First-principles data

crystal; space group; case; method; remark; formation enthalpy [eV]
Ag6TeO8; R-3; neutral O vacancy (next to 1 O), 30-atom cell, from the pure elements; mBEEF; doubtful: it includes the strain energy of another functional's geometry; -0.02